Computed values

When neutral cobalt on the aluminum site (CoAl) (8-fold site) in Co2PtNi2Al3 intermetallic (No. 65) (supercell of 32 atoms) is calculated with PBEsol, the density of states within about 0.4 eV of the Fermi level is 0.922 states/eV per atom, the spin polarisation near the Fermi level is -16.34 %, the net spin moment of the cell is 5.101 μB and the largest spin moment on one atom is 1.554 μB.
We ran N12 on copper manganese gallium selenide (CuMnGaSe3) (No. 1) and found that its net magnetic moment is 0.83 μB per atom.
When a (100) film of CaAgCuSi2 (about 8 Å thick) is calculated with optB88-vdW, the density of states within about 0.2 eV of the Fermi level is 0.345 states/eV per atom.
When zirconium molybdenum oxide (Zr2MoO6) (No. 12) is calculated with MS0, the net magnetic moment is 0.22 μB per atom.
When Mo substituting for Fe in Fe2B (I4/mcm) (1 in 16) is calculated with HSE06, the density of states within about 0.4 eV of the Fermi level is 0.284 states/eV per atom, the spin polarisation near the Fermi level is -26.50 %, the net spin moment of the cell is 40.27 μB and the largest spin moment on one atom is 2.999 μB.
When a neutral native silicon interstitial (Si_{i}) in CGe10Si (No. 8) (supercell of 36 atoms) is calculated with HISS, the density of states within about 0.4 eV of the Fermi level is 0.011 states/eV per atom.
When cadmium indium oxide (CdIn2O4) (No. 141) is calculated with HISS, the calculated widest gap near the Fermi level is 3.584 eV and the calculated gap between filled and empty levels is 3.584 eV.
When a (001) thin film of PtCu4 intermetallic (ca. 7 Å thick) is calculated with r2SCAN, the work function is 4.80 eV.